Hf5Sn3B (P63/mcm) by DFT-r2SCAN => volume per atom 19.7 Å³ per atom